BiSb$_3$Se$_3$Te$_3$, neutral selenium on the antimony site (next to 3 Se and 3 Te) in a sheet, calculated in a cell of 20 atoms
functional: PBEsol+D3(BJ)
remark: doubtful
E$_{vac}$ − E$_F$: 5.33 eV

LiIrGa2, (110) film, about 8 Å thick, with Cd for the outermost Li
functional: GGA-PBEsol
E$_{vac}$ − E$_F$: 4.25 eV

FeNiB (Ima2), (010) surface, 7.5 Å film
functional: GGA-PBEsol
E$_{vac}$ − E$_F$: 4.03 eV

TaAsP, thin (100)-oriented layer, ≈12-Å-thick layer, indices in the ordered crystal's lattice basis
functional: GGA-PBEsol
E$_{vac}$ − E$_F$: 4.70 eV

NiPS$_3$ (nickel phosphorus trisulfide), neutral phosphorus monovacancy in a sheet, calculated in a cell of 30 atoms
functional: r2SCAN meta-GGA
remark: doubtful
E$_{vac}$ − E$_F$: 5.54 eV

HfMoCN(11-20) surface (P3m1), film thickness 9.0 Å
functional: GGA-PBE
E$_{vac}$ − E$_F$: 4.02 eV

TiVO$_4$(100) surface (Cmmm), film thickness 13.0 Å
functional: GGA-PBE
E$_{vac}$ − E$_F$: 5.70 eV

TiNb$_2$CN$_2$(10-10) surface (P-3m1), film thickness 10.7 Å
functional: GGA-PBE
E$_{vac}$ − E$_F$: 4.01 eV

AuCuSn$_2$(010) surface (Imm2), film thickness 5.3 Å
functional: GGA-PBE
E$_{vac}$ − E$_F$: 4.34 eV

Nb$_2$CN(11-20) surface (P3m1), film thickness 6.5 Å
functional: r2SCAN meta-GGA
E$_{vac}$ − E$_F$: 3.71 eV

Ge$_2$SiC(100) surface (Pmn2$_1$), film thickness 9.3 Å
functional: GGA-PBEsol
E$_{vac}$ − E$_F$: 4.53 eV

Sb$_3$GaSe$_4$Te$_2$, bromine incorporated on the selenium sublattice (site 3 of 4) in a sheet, 1 in every 8 substituted
functional: GGA-PBEsol
remark: doubtful
E$_{vac}$ − E$_F$: 4.52 eV

h-ZrRuP (P-62m), (10-10) surface, 16.7 Å film
functional: GGA-PBEsol
E$_{vac}$ − E$_F$: 3.56 eV

HfZr (P-6m2), (11-20) surface, 7.9 Å film
functional: r2SCAN meta-GGA
E$_{vac}$ − E$_F$: 3.11 eV

AgCrSe$_2$ (silver chromium diselenide) (R3m), (11-20) facet, film thickness 5.6 Å
functional: GGA-PBEsol
E$_{vac}$ − E$_F$: 5.12 eV

CoNiSi2 (Pmn21), (100) surface, 9.5 Å film
functional: vdW-DF-C09
E$_{vac}$ − E$_F$: 4.60 eV